Calculated properties

1. second transition state (TS2) for breaking the Si-N bond of the Si3N4 model cluster Si(NH₂)₃-NH₂ with H₃PO₄ in water, 1 further explicit water, etchant at 1 mol/L, associative path; at this point: Si-N breaks: B3LYP-D4/C-PCM Si-N distance (bond to the leaving group) 3.018 Å, magnitude of the imaginary frequency 82 cm-1
2. 1st intermediate of Si-N cleavage by aq. OH⁻ (Si(OH)₃-N(CH₃)SiH₃, cluster model for SiCN), 3 further explicit waters, etchant at 1 mol/L, associative path; at this point: adduct: B3LYP-D4/C-PCM Si-N distance (bond to the leaving group) 1.753 Å
3. transition state of the gas-phase ligand exchange Al(N(CH3)2)3 + Si2H6 → AlH(N(CH3)2)2 + CH3N(CH3)SiH2SiH3, singlet PES: ωB97X-D3(BJ) Si-N distance (forming bond) 2.25 Å, Si-N Mayer bond order (forming bond) 0.35
4. second intermediate in the aqueous cleavage of the Si-N bond of Si(NH2)3-N(SiH3)2 (a cluster model of silicon nitride) by H2O2 (keeping its O-O bond), 3 further explicit waters, etchant at 1 mol/L, associative path; at this point: adduct: B3LYP-D4/C-PCM Si-N distance (bond to the leaving group) 1.764 Å, Si-O distance (new bond) 1.688 Å, angle between the new bond and the bond to the leaving group 113 degrees
5. first saddle point for aqueous HF/HCl cleavage of the Si-N bond of Si(NH₂)F₂-NHSiH₃, a cluster model of SiN_x, with HF as the etchant, 3 further explicit waters, etchant at 1 mol/L, its parts already together, associative path; at this point: Si-F forms: B3LYP-D4/C-PCM Si-N distance (bond to the leaving group) 1.659 Å, magnitude of the imaginary frequency 50 cm-1, Si-F distance (forming bond) 3.092 Å, angle between the forming bond and the bond to the leaving group 76 degrees
6. the first intermediate in the aqueous cleavage of the Si-N bond of SiF3-N(CH3)2 (a cluster model of SiCN) by water (helped by H3PO4), 3 further explicit waters, etchant at 1 mol/L, associative path; at this point: adduct: B3LYP-D4/C-PCM Si-N distance (bond to the leaving group) 1.941 Å, Si-O distance (new bond) 1.657 Å, angle between the new bond and the bond to the leaving group 87 degrees
7. second intermediate in the aqueous cleavage of the Si-N bond of Si(OH)3-NHSi(OH)3 (a cluster model of silicon nitride) by OH⁻ with N(CH3)4⁺, 3 further explicit waters, etchant at 1 mol/L, its parts already together, associative path; at this point: adduct: B3LYP-D4/C-PCM Si-N distance (bond to the leaving group) 2.064 Å
8. the first transition state in the aqueous cleavage of the Si-N bond of Si(CH3)2(NH2)-NHSiH3 (a cluster model of SiCN) by OH⁻ with N(CH3)4⁺, 3 further explicit waters, etchant at 1 mol/L, its parts already together, associative path; at this point: Si-O forms: B3LYP-D4/C-PCM Si-N distance (bond to the leaving group) 1.755 Å, magnitude of the imaginary frequency 130 cm-1, Si-O distance (forming bond) 2.262 Å, angle between the forming bond and the bond to the leaving group 80 degrees
9. second transition state (TS2) for breaking the Si-N bond of the Si3N4 model cluster Si(OH)₃-NHSiH₃ with H₃PO₄ in water, no further explicit waters, etchant at 1 mol/L, associative path; at this point: Si-N breaks: B3LYP-D4/C-PCM Si-N distance (bond to the leaving group) 2.792 Å, magnitude of the imaginary frequency 94 cm-1
10. the first intermediate in the aqueous cleavage of the Si-N bond of Si(NHSiH3)2(NH2)-NHSiH3 (a cluster model of silicon nitride) by H2F3⁻, 3 further explicit waters, etchant at 1 mol/L, associative path; at this point: adduct: B3LYP-D4/C-PCM Si-N distance (bond to the leaving group) 1.758 Å, Si-F distance (new bond) 1.749 Å, angle between the new bond and the bond to the leaving group 90 degrees
11. second transition state (TS2) for breaking the Si-N bond of the Si3N4 model cluster Si(NH₂)₂(OH)-NHSiH₃ with H₃PO₄ in water, 6 further explicit waters, etchant at 1 mol/L, associative path; at this point: 2 H transfers: B3LYP-D4/C-PCM Si-N distance (bond to the leaving group) 1.749 Å, magnitude of the imaginary frequency 577 cm-1
12. first transition state in the aqueous cleavage of the Si-N bond of Si(OH)F₂-NHSiH₃ (a cluster model of silicon nitride) by HF₂⁻ with NH₄⁺, 3 further explicit waters, etchant at 1 mol/L, its parts already together, associative path; at this point: Si-F forms: B3LYP-D4/C-PCM Si-N distance (bond to the leaving group) 1.696 Å, magnitude of the imaginary frequency 165 cm-1, Si-F distance (forming bond) 2.280 Å, angle between the forming bond and the bond to the leaving group 79 degrees
13. second transition-state structure of Si-N bond rupture in aqueous Si(NHSiH₃)₂(NH₂)-NH₂ (Si₃N₄ cluster) by HF with added HCl, 3 further explicit waters, etchant at 1 mol/L, its parts already together, associative path; at this point: Si-N breaks: B3LYP-D4/C-PCM Si-N distance (bond to the leaving group) 2.650 Å, magnitude of the imaginary frequency 85 cm-1
14. TS3 (aq.) of Si-N hydrolysis in cluster SiF₃-NHCH₃ modelling SiCN under acid, H₃O⁺, 3 further explicit waters, etchant at 1 mol/L, associative path; at this point: Si-N breaks and H transfer: B3LYP-D4/C-PCM Si-N distance (bond to the leaving group) 2.872 Å, magnitude of the imaginary frequency 211 cm-1
15. fourth transition state in the aqueous cleavage of the Si-N bond of Si(NH2)2(OH)-NHSiH3 (a cluster model of silicon nitride) by HF with acetic acid, 3 further explicit waters, etchant at 1 mol/L, its parts already together, associative path; at this point: H transfer: B3LYP-D4/C-PCM Si-N distance (bond to the leaving group) 1.781 Å, magnitude of the imaginary frequency 688 cm-1
16. the third transition state in the aqueous cleavage of the Si-N bond of SiF2-NH in the ring SiF2NH(SiH2NH)3 (a cluster model of silicon nitride) by OH⁻, 3 further explicit waters, etchant at 1 mol/L, associative path; at this point: H transfer: B3LYP-D4/C-PCM Si-N distance (bond to the leaving group) 1.835 Å, magnitude of the imaginary frequency 312 cm-1
17. the second transition state in the aqueous cleavage of the Si-N bond of SiF3-N(SiH3)2 (a cluster model of silicon nitride) by water (helped by acetic acid), 3 further explicit waters, etchant at 1 mol/L, associative path; at this point: H transfer: B3LYP-D4/C-PCM Si-N distance (bond to the leaving group) 1.731 Å, magnitude of the imaginary frequency 220 cm-1
18. the third intermediate in the aqueous cleavage of the Si-N bond of Si(NHSiH3)F2-NHSiH3 (a cluster model of silicon nitride) by H2F3⁻, 3 further explicit waters, etchant at 1 mol/L, associative path; at this point: adduct: B3LYP-D4/C-PCM Si-N distance (bond to the leaving group) 1.828 Å
19. the fourth transition state in the aqueous cleavage of the Si-N bond of Si(NH2)F2-N(SiH3)2 (a cluster model of silicon nitride) by two HF, 3 further explicit waters, etchant at 1 mol/L, its parts already together, associative path; at this point: Si-N breaks: B3LYP-D4/C-PCM Si-N distance (bond to the leaving group) 3.225 Å, magnitude of the imaginary frequency 53 cm-1
20. the first intermediate in the aqueous cleavage of the Si-N bond of Si(OSiH3)3-NHSiH3 (a cluster model of silicon oxynitride) by H2PO4⁻, 3 further explicit waters, etchant at 1 mol/L, associative path; at this point: adduct: B3LYP-D4/C-PCM Si-N distance (bond to the leaving group) 1.739 Å
21. first intermediate on the aqueous Si–N cleavage pathway for NH₃-assisted water attack on the silicon nitride cluster Si(NHSiH₃)₂(NH₂)-NH₂, 3 further explicit waters, etchant at 1 mol/L, associative path; at this point: adduct: B3LYP-D4/C-PCM Si-N distance (bond to the leaving group) 1.861 Å, Si-O distance (new bond) 1.851 Å, angle between the new bond and the bond to the leaving group 174 degrees
22. second transition state in the aqueous cleavage of the Si-N bond of Si(NH₂)₃-NH₂ (a cluster model of silicon nitride) by water, 2 further explicit waters, in pure water, associative path; at this point: Si-N breaks: B3LYP-D4/C-PCM Si-N distance (bond to the leaving group) 2.570 Å, magnitude of the imaginary frequency 120 cm-1
23. fourth transition state in the aqueous cleavage of the Si-N bond of SiF3-N(SiH3)2 (a cluster model of silicon nitride) by water, 6 further explicit waters, in pure water, associative path; at this point: Si-N breaks: B3LYP-D4/C-PCM Si-N distance (bond to the leaving group) 2.361 Å, magnitude of the imaginary frequency 159 cm-1
24. the first transition state in the aqueous cleavage of the Si-N bond of Si(NH2)2(OH)-NH2 (a cluster model of silicon nitride) by HF2⁻ with NH4⁺, 3 further explicit waters, etchant at 1 mol/L, its parts already together, associative path; at this point: Si-F forms: B3LYP-D4/C-PCM Si-N distance (bond to the leaving group) 1.845 Å, magnitude of the imaginary frequency 148 cm-1, Si-F distance (forming bond) 2.393 Å, angle between the forming bond and the bond to the leaving group 75 degrees
25. first intermediate in the aqueous cleavage of the Si-N bond of SiF2-NH in the ring SiF2NH(SiH2NH) (a cluster model of silicon nitride) by water, 3 further explicit waters, in pure water, associative path; at this point: adduct: B3LYP-D4/C-PCM Si-N distance (bond to the leaving group) 1.846 Å, Si-O distance (new bond) 1.751 Å, angle between the new bond and the bond to the leaving group 94 degrees
26. the second transition state in the aqueous cleavage of the Si-N bond of SiF3-NHSiH3 (a cluster model of silicon nitride) by OH⁻, no further explicit waters, etchant at 1 mol/L, associative path; at this point: Si-N breaks and H transfer: B3LYP-D4/C-PCM Si-N distance (bond to the leaving group) 2.009 Å, magnitude of the imaginary frequency 1515 cm-1
27. TS3 for Si–N cleavage in SiF₃-N(SiH₃)₂ (Si3N4 cluster model) by HF₂⁻ in water, no further explicit waters, etchant at 1 mol/L, associative path; at this point: Si-N breaks: B3LYP-D4/C-PCM Si-N distance (bond to the leaving group) 3.257 Å, magnitude of the imaginary frequency 54 cm-1
28. TS3 for Si–N cleavage in SiF₃-NHSiH₃ (Si3N4 cluster model) by OH⁻ in water, 6 further explicit waters, etchant at 1 mol/L, associative path; at this point: 2 H transfers: B3LYP-D4/C-PCM Si-N distance (bond to the leaving group) 1.885 Å, magnitude of the imaginary frequency 1081 cm-1
29. the fifth transition state in the aqueous cleavage of the Si-N bond of SiF3-NHSiH3 (a cluster model of silicon nitride) by F⁻, 6 further explicit waters, etchant at 1 mol/L, associative path; at this point: Si-N breaks: B3LYP-D4/C-PCM Si-N distance (bond to the leaving group) 3.210 Å, magnitude of the imaginary frequency 54 cm-1
30. second transition state for breaking the Si-N bond between SiF₃ and N(SiH₃)₂ by F⁻ ion in water, in a cluster model of silicon nitride, 4 further explicit waters, etchant at 1 mol/L, associative path; at this point: Si-O forms: B3LYP-D4/C-PCM Si-N distance (bond to the leaving group) 1.761 Å, magnitude of the imaginary frequency 84 cm-1, Si-O distance (forming bond) 2.792 Å, angle between the forming bond and the bond to the leaving group 79 degrees
31. the first transition state in the aqueous cleavage of the Si-N bond of Si(OH)3-N(CH3)SiH3 (a cluster model of SiCN) by HF, 3 further explicit waters, etchant at 1 mol/L, associative path; at this point: Si-F forms: B3LYP-D4/C-PCM Si-N distance (bond to the leaving group) 1.881 Å, magnitude of the imaginary frequency 140 cm-1, Si-F distance (forming bond) 2.427 Å, angle between the forming bond and the bond to the leaving group 179 degrees
32. third activated complex formed as HF breaks the Si–N bond of SiF₃-NHSiF₃ (a cluster mimicking silicon nitride) in aqueous solution, 3 further explicit waters, etchant at 1 mol/L, associative path; at this point: H transfer: B3LYP-D4/C-PCM Si-N distance (bond to the leaving group) 1.870 Å, magnitude of the imaginary frequency 561 cm-1